First-principles data

Within DFT-r2SCAN, TiRhGe (P$\bar{6}$2m, #189) is found to have an energy of formation of -0.8 eV/atom.
La$_{5}$Ru$_{2}$In (I4/mcm, #140) was studied in DFT-r2SCAN, where its energy of formation equals -0.4 eV/atom.
Within DFT-r2SCAN, Sr$_{2}$H$_{2}$Po (I4/mmm, #139) is found to have an energy of formation of -1.1 eV/atom.
Within DFT-r2SCAN, Mg$_{2}$Ti$_{5}$C$_{3}$ (R$\bar{3}$m, #166) is found to have an energy of formation of -0.6 eV/atom.
Hg$_{2}$InF$_{8}$ (C2/m, #12) was studied in r²SCAN+rVV10, where its energy of formation equals -1.9 eV/atom.
Ca$_{6}$La$_{2}$Mn$_{7}$CrO$_{24}$ (P$\bar{1}$, #2) was studied in r²SCAN+U, where its energy of formation equals -2.7 eV/atom.
Within r²SCAN+U, Fr$_{2}$TiF$_{5}$ (Pmmm, #47) is found to have an energy of formation of -3.4 eV/atom.
Y$_{5}$AuSn$_{3}$ (P6$_{3}$/mcm, #193) was studied in DFT-r2SCAN, where its energy of formation equals -0.9 eV/atom.
Y$_{4}$RhBi (P2$_{1}$/m, #11) was studied in DFT-r2SCAN, where its energy of formation equals -0.7 eV/atom.
BiHfTe (R$\bar{3}$m, #166) was studied in r²SCAN+rVV10, where its energy of formation equals -0.5 eV/atom.
Within r²SCAN+rVV10, MgSc$_{2}$Br$_{6}$ (C2/m, #12) is found to have an energy of formation of -1.8 eV/atom.
Within DFT-r2SCAN, HfVFe (Amm2, #38) is found to have an energy of formation of -0.1 eV/atom.